Calculations on CuPt intermetallic (#51) with DFT (PBEsol) yield a ΔHf of -0.1 eV/atom.